DFT results

Formula, Symmetry, Case, Functional, Result
gadolinium tritelluride, "Cmcm, No. 63", -, r2SCAN+rVV10, "electrons per atom (filled shells, Gd 5d) 2.0; electrons per atom (filled shells, Gd 4f) 7.1; band centre from the Fermi level (filled shells, Gd 4f) -5.43 eV; electrons per atom (filled shells, Te 5s) 1.8; band centre from the Fermi level (filled shells, Te 5s) -11.12 eV; electrons per atom (filled shells, Te 5p) 4.2"
Ag2 K1 Na1 Se2, "P-3m1, No. 164", -, r2SCAN+rVV10, energy above hull 23 meV/atom; cohesive energy 3.05 eV/atom; density 5.08 g/cm³
Au6 Ba2 Sb1 Sn1, "C2/m, No. 12", 121Sb Mössbauer spectroscopy, r²SCAN, isomer shift against InSb (Sb) -0.42 mm/s; quadrupole coupling (Sb) -9.65 mm/s; field gradient Vzz (Sb) 22.0 ×10²¹ V/m²; field gradient's asymmetry (Sb) 0.58
Ca2IrGa6, C2/m, 193Ir Mössbauer spectrum, r²SCAN, isomer shift against Ir metal (Ir) -0.34 mm/s
La3 Pt2 Sn3, "Cmcm, No. 63", -, r²SCAN, reflectance (450 nm) 46 %; reflectance (550 nm) 48 %; reflectance (633 nm) 49 %; reflectance (650 nm) 49 %
C9H5FN2O3, "P2_1/c, No. 14", -, r2SCAN+rVV10, "electrons per atom (filled shells, C 2p) 2.7; band centre from the valence band top (filled shells, C 2p) -4.67 eV; electrons per atom (filled shells, H 1s) 0.7; band centre from the valence band top (filled shells, H 1s) -5.64 eV; electrons per atom (filled shells, O 2p) 4.2; band centre from the valence band top (filled shells, O 2p) -3.99 eV"
Al2 Co3 Mo1, "P4/mmm, No. 123", -, r²SCAN, volume 12 Å³ per atom
Ag1 Ba2 Ga1 N1, "P2_1/m, No. 11", -, r2SCAN+rVV10, bulk modulus 31 GPa
Ag1 Cu2 Zn2, "P4/mbm, No. 127", -, r²SCAN, plasma frequency 7.05 eV; rms Fermi velocity 10.2 ×10⁵ m/s; resistivity times mean free path 10.9 ×10⁻¹⁶ Ω m²; lowest plasma frequency 6.75 eV; highest plasma frequency 7.61 eV; resistivity times mean free path along best axis 8.66 ×10⁻¹⁶ Ω m²
Br6 Na1 Tl1 Zr1, "P-31c, No. 163", -, r2SCAN+rVV10, energy above hull 37 meV/atom; cohesive energy 3.53 eV/atom; density 4.34 g/cm³; formation energy with spin-orbit coupling -1.466 eV/atom
Pd2 Sn1 Sr2, "C2/c, No. 15", -, r²SCAN, plasma frequency 2.75 eV; rms Fermi velocity 3.35 ×10⁵ m/s; resistivity times mean free path 23.9 ×10⁻¹⁶ Ω m²; lowest plasma frequency 2.27 eV; highest plasma frequency 3.52 eV; resistivity times mean free path along best axis 16.6 ×10⁻¹⁶ Ω m²
Am1 Na1 O8 W2, "I-4, No. 82", -, r²SCAN, energy above hull 0.0 meV/atom; cohesive energy 6.12 eV/atom; density 7.97 g/cm³; formation energy with spin-orbit coupling -2.615 eV/atom